DFT results

PBEsol predicts that Y₃NO₃ (R3̄m) has a C13 of 97.28 GPa, a C33 of 230.7 GPa, a C44 of 52.34 GPa, a ν_VRH of 0.339, a longitudinal wave velocity of the polycrystalline aggregate of 6.445 km s⁻¹ and an isotropic aggregate V_S of 3.179 km s⁻¹.
PBEsol gives BeNa₂SnS₄ (I4̄) a C13 of 30.94 GPa, a C33 of 30.62 GPa, a C44 of 21.45 GPa, a ν_VRH of 0.345, a longitudinal wave velocity of the polycrystalline aggregate of 4.288 km s⁻¹ and an isotropic aggregate V_S of 2.083 km s⁻¹.
PBEsol gives SrZrSeO₆ (P312) a C13 of 51.59 GPa, a C33 of 103.9 GPa, a C44 of 38.30 GPa, a ν_VRH of 0.308, a longitudinal wave velocity of the polycrystalline aggregate of 5.764 km s⁻¹ and an isotropic aggregate V_S of 3.038 km s⁻¹.
PBEsol predicts that Fe₃Al₂Sn (P3̄m1) has a C13 of 104.6 GPa, a C33 of 350.1 GPa, a C44 of 94.03 GPa, a largest local magnetic moment (spin contribution) of 0.449 μ_B, a ν_VRH of 0.268 and a longitudinal wave velocity of the polycrystalline aggregate of 6.568 km s⁻¹.
PBEsol gives RbZn₂BO₃Cl₂ (R32) a C13 of 19.00 GPa, a C33 of 26.81 GPa, a C44 of 7.36 GPa, a ν_VRH of 0.312, a longitudinal wave velocity of the polycrystalline aggregate of 4.177 km s⁻¹ and an isotropic aggregate V_S of 2.182 km s⁻¹.
HSE06 predicts that In₆Si₅ (R3̄c) has a C13 of 35.65 GPa, a C33 of 130.0 GPa, a C44 of 38.55 GPa, a ν_VRH of 0.244, a longitudinal wave velocity of the polycrystalline aggregate of 4.670 km s⁻¹ and an isotropic aggregate V_S of 2.718 km s⁻¹.
r2SCAN gives Cr₃FeAl₄ (P4/mmm) (remark: not the ground state) a C13 of 84.59 GPa, a C33 of 232.2 GPa, a C44 of 97.75 GPa, a largest local magnetic moment (spin contribution) of 2.767 μ_B, a ν_VRH of 0.262 and a longitudinal wave velocity of the polycrystalline aggregate of 6.808 km s⁻¹.
PBEsol gives Sc₂Ga₂AlN₅ (R3m) a C13 of 98.51 GPa, a C33 of 472.7 GPa, a C44 of 103.7 GPa, a ν_VRH of 0.262, a longitudinal wave velocity of the polycrystalline aggregate of 8.511 km s⁻¹ and an isotropic aggregate V_S of 4.830 km s⁻¹.
PBEsol gives MgCdSn₂P₄ (I4̄) a C13 of 51.11 GPa, a C33 of 84.50 GPa, a C44 of 38.11 GPa, a ν_VRH of 0.307, a longitudinal wave velocity of the polycrystalline aggregate of 4.901 km s⁻¹ and an isotropic aggregate V_S of 2.585 km s⁻¹.
PBEsol gives LaPtAuIn (R3m) a C13 of 65.87 GPa, a C33 of 96.07 GPa, a C44 of 32.46 GPa, a direction-averaged ω_p of 5.286 eV, an ω_p (basal plane) of 5.849 eV and a Drude plasma energy ħω_p along the c axis of 3.925 eV.
PBEsol gives IrRh₂Zn (I4/mmm) a C13 of 212.2 GPa, a C33 of 391.9 GPa, a C44 of 157.9 GPa, a direction-averaged ω_p of 4.779 eV, an ω_p (basal plane) of 5.166 eV and a Drude plasma energy ħω_p along the c axis of 3.892 eV.
PBEsol predicts that BaB2SiO6 (R-3) has a C13 of 93.33 GPa, a C33 of 118.6 GPa, a C44 of 35.10 GPa, a ν_VRH of 0.306, a longitudinal wave velocity of the polycrystalline aggregate of 6.923 km s⁻¹ and an isotropic aggregate V_S of 3.658 km s⁻¹.